Simulation summary

compound, symmetry, theory, remark, relative energy E_rel (reference: P42/mmc structure) [meV/atom]
palladium monoxide (PdO), "P6_3mc, #186", TPSS, doubtful: it includes the strain energy of another functional's geometry, 483.1